With PET-OMAD-S (machine-learned potential), we obtain for Cs3RbCu2As2 (Pm) an incompressibility of 17 GPa.

Calculations on orthorhombic ordered Nb₀.₅Ta₀.₅B (Pmc2₁, orthorhombic) with PET-OMat-S (machine-learned potential) yield an incompressibility of 271 GPa.

Calculations on tetragonal SnPt₅Sb (P4/mmm, tetragonal) with DFT (PBEsol) yield an incompressibility of 201 GPa.

With DFT (PBEsol), we obtain for CdHgIn2F10 (P-1) an incompressibility of 30 GPa.

With HSE06 hybrid DFT, we obtain for tetragonal IrTi₅ (P4/mmm, tetragonal) an incompressibility of 147 GPa.

With PET-MAD-S 1.6 (machine-learned potential), we obtain for rhombohedral AgAl₄ScSe₈ (R3m, rhombohedral) an incompressibility of 69 GPa.

Calculations on monoclinic BiIn₆Ca₃Sb₂ (C2/m, monoclinic) with PET-OMat-S (machine-learned potential) yield an incompressibility of 37 GPa.

With SevenNet-l3i5 (machine-learned potential), we obtain for monoclinic Ba₂OBrI (C2/m, monoclinic) an incompressibility of 16 GPa.

Calculations on tetragonal Ag₂TeI₄ (I4/m, tetragonal) with DFT (PBEsol) yield an incompressibility of 12 GPa.

Calculations on rhombohedral ZrHfCSe (R3m, rhombohedral) with SevenNet-0 (machine-learned potential) yield an incompressibility of 139 GPa.

With MACE-MPA-0 (machine-learned potential), we obtain for tetragonal AgW₂Ta₂ (I4/mmm, tetragonal) (remark: doubtful: it relaxed to a cell whose proportions differ from the given one's by over 8%) an incompressibility of 189 GPa.

With PET-OMat-S (machine-learned potential), we obtain for tetragonal Zn₂RuSc₂ (I4/mmm, tetragonal) an incompressibility of 96 GPa.

With DFT (PBEsol), we obtain for HfTiNbGe (P4mm) an incompressibility of 142 GPa.

With PET-OMAD-S (machine-learned potential), we obtain for trigonal PbGe₃Si₈ (P3m1, trigonal) an incompressibility of 73 GPa.

Calculations on Ti4ZnPd (Cmmm) with HISS yield an incompressibility of 145 GPa.

Calculations on Ba4SSe3 (Pmmm) with PET-MAD-S 1.6+D3(BJ) (machine-learned potential) yield an incompressibility of 42 GPa.

Calculations on rhombohedral ordered Ga₁.₅Al₁.₅BAs₄ (R3m, rhombohedral) with DFT (PBEsol) yield an incompressibility of 79 GPa.

With PET-OMat-S (machine-learned potential), we obtain for trigonal Mo₂TiCN₂ (P3m1, trigonal) an incompressibility of 302 GPa.

With MACE-MPA-0 (machine-learned potential), we obtain for Hf3V3C5N (P4/mmm) an incompressibility of 257 GPa.

Calculations on CaPd2GeSi (I4mm) with DFT (PBEsol) yield an incompressibility of 107 GPa.

With DFT (PBEsol), we obtain for hexagonal ZnAuTi (P6₃/mmc, hexagonal) an incompressibility of 144 GPa.

With DFT (PBEsol), we obtain for Au2CdSnTe4 (I-42m) an incompressibility of 50 GPa.

With PET-OMat-S (machine-learned potential), we obtain for tetragonal Cu₂RhMg (P4/mmm, tetragonal) an incompressibility of 122 GPa.

Calculations on monoclinic SbB₃O₆ (C2, monoclinic) with PET-OMAD-S (machine-learned potential) yield an incompressibility of 58 GPa.

Calculations on cubic TiK₂TeO₆ (Fm3̄m, cubic) with DFT (PBEsol) yield an incompressibility of 166 GPa.

With SevenNet-0 (machine-learned potential), we obtain for monoclinic CaAs₂ (P2₁/m, monoclinic) (remark: doubtful: it relaxed to a cell whose proportions differ from the given one's by over 8%) an incompressibility of 42 GPa.

With DFT (PBEsol), we obtain for orthorhombic ordered Ba₀.₅Sr₀.₅S₀.₂₅Se₀.₇₅ (Pmmm, orthorhombic) an incompressibility of 44 GPa.

Calculations on Hg8SeTe7 (P3m1) with Stillinger-Weber (force field) yield an incompressibility of 43 GPa.

With DFT (PBEsol), we obtain for tetragonal In₂Sc₄Y₂PN (I4/mmm, tetragonal) an incompressibility of 87 GPa.

With MACE-MPA-0 (machine-learned potential), we obtain for HfTiAu (P4/nmm) an incompressibility of 138 GPa.

Calculations on Y2Pt3PdGa2 (P3m1) with PET-OMAD-S (machine-learned potential) yield an incompressibility of 127 GPa.

With PET-MAD-S 1.6 (machine-learned potential), we obtain for triclinic CsFrBr₂Cl₂ (P1̄, triclinic) an incompressibility of 13 GPa.